Calculations on Ce8VS17 (C2/m) with r2SCAN meta-GGA yield an other spins edge below the valence band top of 0.32 eV and an other spins edge above the conduction band bottom of 0.23 eV.

With r2SCAN meta-GGA, we obtain for CaPaF6 (Fm-3m) an other spins edge below the valence band top of 5.65 eV and an other spins edge above the conduction band bottom of 0.03 eV.

With r2SCAN+rVV10, we obtain for Fr2VSe3 (Cmcm) an other spins edge below the valence band top of 0.09 eV and an other spins edge above the conduction band bottom of 0.61 eV.

Calculations on ZnGaF6 (R-3) with r2SCAN meta-GGA yield an other spins edge below the valence band top of 0.26 eV and an other spins edge above the conduction band bottom of 6.27 eV.

Calculations on CaCo2F6 (P-31m) with r2SCAN+U yield an other spins edge below the valence band top of 0.72 eV and an other spins edge above the conduction band bottom of 0.55 eV.

Calculations on C22H24CuN14O6 (P-1) with r2SCAN+rVV10 yield an other spins edge below the valence band top of 0.41 eV and an other spins edge above the conduction band bottom of 0.95 eV.

With r2SCAN+U, we obtain for FeV6Sb3O24 (R3) an other spins edge below the valence band top of 0.01 eV and an other spins edge above the conduction band bottom of 0.35 eV.

Calculations on Ba2CeNpS6 (P21/c) with r2SCAN+rVV10 yield an other spins edge below the valence band top of 0.62 eV and an other spins edge above the conduction band bottom of 0.03 eV.

Calculations on EuAsO2Br (P21/m) with r2SCAN meta-GGA yield an other spins edge below the valence band top of 3.14 eV and an other spins edge above the conduction band bottom of 0.05 eV.

With r2SCAN+rVV10, we obtain for UI3Cl (C2/m) an other spins edge below the valence band top of 0.28 eV and an other spins edge above the conduction band bottom of 1.04 eV.

Calculations on elpasolite Rb2KCrF6 with r2SCAN+U yield an other spins edge below the valence band top of 2.36 eV and an other spins edge above the conduction band bottom of 0.77 eV.

Calculations on C9H20ClO3PV (P-1) with r2SCAN+rVV10 yield an other spins edge below the valence band top of 1.70 eV and an other spins edge above the conduction band bottom of 0.23 eV.

Calculations on MnSn2O6 (P42/mnm) with r2SCAN+U yield an other spins edge below the valence band top of 0.11 eV and an other spins edge above the conduction band bottom of 1.01 eV.

Calculations on CdNpTiO6 (P-31c) with r2SCAN+U yield an other spins edge below the valence band top of 0.10 eV and an other spins edge above the conduction band bottom of 0.15 eV.

With r2SCAN+rVV10, we obtain for C6H26As2Mn3N8S6 (P-1) an other spins edge below the valence band top of 0.44 eV and an other spins edge above the conduction band bottom of 0.02 eV.

Calculations on NaTlUF6 (P-31c) with r2SCAN+U yield an other spins edge below the valence band top of 2.61 eV and an other spins edge above the conduction band bottom of 0.59 eV.

Calculations on RbBaUBr6 (P-31c) with r2SCAN+U yield an other spins edge below the valence band top of 2.51 eV and an other spins edge above the conduction band bottom of 0.29 eV.

Calculations on ZnV2O4 (P1) with r2SCAN+U yield an other spins edge below the valence band top of 0.13 eV and an other spins edge above the conduction band bottom of 0.07 eV.

With r2SCAN+rVV10, we obtain for CsKEu2I6 (Amm2) an other spins edge below the valence band top of 2.71 eV and an other spins edge above the conduction band bottom of 0.33 eV.

With r2SCAN meta-GGA, we obtain for Na4ScNp3S8 (R-3m) an other spins edge below the valence band top of 2.23 eV and an other spins edge above the conduction band bottom of 0.39 eV.

With r2SCAN+rVV10, we obtain for Ba2EuI6 (P-62m) an other spins edge below the valence band top of 2.25 eV and an other spins edge above the conduction band bottom of 0.07 eV.

With r2SCAN+U, we obtain for Y2CrVO8 (F222) an other spins edge below the valence band top of 2.03 eV and an other spins edge above the conduction band bottom of 0.69 eV.

With r2SCAN meta-GGA, we obtain for La15GdO24 (C2) an other spins edge below the valence band top of 0.01 eV and an other spins edge above the conduction band bottom of 0.01 eV.

Calculations on Cu2Ti3Sb(PO4)6 (R3) with r2SCAN+U yield an other spins edge below the valence band top of 0.90 eV and an other spins edge above the conduction band bottom of 0.09 eV.

With r2SCAN+U, we obtain for TlNpWO6 (Cm) an other spins edge below the valence band top of 0.93 eV and an other spins edge above the conduction band bottom of 0.60 eV.

With r2SCAN+rVV10, we obtain for C14H18CuMo4N10O13 (P-1) an other spins edge below the valence band top of 0.05 eV and an other spins edge above the conduction band bottom of 0.61 eV.

With r2SCAN+rVV10, we obtain for (O2)AuF6 (P-1) an other spins edge below the valence band top of 0.03 eV and an other spins edge above the conduction band bottom of 0.67 eV.

With r2SCAN+U, we obtain for Ba2Cu7(AsO4)6 (P-1) an other spins edge below the valence band top of 0.08 eV and an other spins edge above the conduction band bottom of 0.01 eV.

Calculations on PbCuPuS3 (P21/m) with r2SCAN meta-GGA yield an other spins edge below the valence band top of 0.83 eV and an other spins edge above the conduction band bottom of 0.78 eV.

Calculations on Rb2UCl6 (C2/m) with r2SCAN+U yield an other spins edge below the valence band top of 1.64 eV and an other spins edge above the conduction band bottom of 0.92 eV.

Calculations on Mn3Fe2Cr(PO4)6 (P1) with r2SCAN+U yield an other spins edge below the valence band top of 0.09 eV and an other spins edge above the conduction band bottom of 1.51 eV.

Calculations on Eu7Cl2F12 (P-6) with r2SCAN meta-GGA yield an other spins edge below the valence band top of 5.96 eV and an other spins edge above the conduction band bottom of 0.49 eV.